Crystal  Space group  Theory  Result
tetragonal CaAg2TiS4  I-42m, no. 121  DFT-r2SCAN  largest longitudinal e 0.43 C/m²; largest longitudinal d 28.0 pC/N; size of hydrostatic d 0.0 pC/N; largest longitudinal g 239 mV m/N; largest thickness coupling k2 2.9 %; largest shear thickness coupling k2 20.7 %
trigonal NaTlF4  P3_121, no. 152  DFT-r2SCAN  largest longitudinal e 0.03 C/m²; largest longitudinal d 0.7 pC/N; largest shear d 1.4 pC/N; size of hydrostatic d 0.0 pC/N; largest longitudinal g 9.3 mV m/N; largest thickness coupling k2 0.0 %
monoclinic Ga4SnSe7  Pc, no. 7  r²SCAN+rVV10 and r²SCAN  largest longitudinal e 0.11 C/m²; largest longitudinal d 5.4 pC/N; largest shear d 9.8 pC/N; size of hydrostatic d 1.2 pC/N; largest longitudinal g 28.7 mV m/N; largest thickness coupling k2 0.1 %
monoclinic AgMgP2O7  C2, no. 5  r²SCAN and HSE06  largest longitudinal e 0.54 C/m²; largest longitudinal d 3.8 pC/N; largest shear d 9.9 pC/N; size of hydrostatic d 0.4 pC/N; largest longitudinal g 40.2 mV m/N; largest thickness coupling k2 2.1 %
Na4SnSe4  P-421c  r²SCAN+rVV10 and r²SCAN  largest longitudinal e 0.16 C/m²; size of hydrostatic d 0.0 pC/N; largest thickness coupling k2 0.9 %; largest clamped film e31f 0.26 C/m²; largest harvesting figure 0.9 GPa
monoclinic Ag3P11  Cm, no. 8  DFT-r2SCAN  largest longitudinal e 0.20 C/m²; largest longitudinal d 2.5 pC/N; largest shear d 3.5 pC/N; size of hydrostatic d 0.9 pC/N; largest longitudinal g 25.5 mV m/N; largest thickness coupling k2 0.4 %
orthorhombic Sr2ZnZrS5  Cmc2_1, no. 36  DFT-r2SCAN  largest longitudinal e 0.46 C/m²; largest longitudinal d 6.5 pC/N; largest shear d 5.3 pC/N; size of hydrostatic d 6.2 pC/N; largest longitudinal g 43.3 mV m/N; largest thickness coupling k2 2.0 %
tetragonal ErAgTe2  P-42_1m, no. 113  r²SCAN+rVV10 and r²SCAN  largest longitudinal e 0.30 C/m²; largest longitudinal d 4.0 pC/N; largest shear d 13.8 pC/N; size of hydrostatic d 0.0 pC/N; largest longitudinal g 25.4 mV m/N; largest thickness coupling k2 0.6 %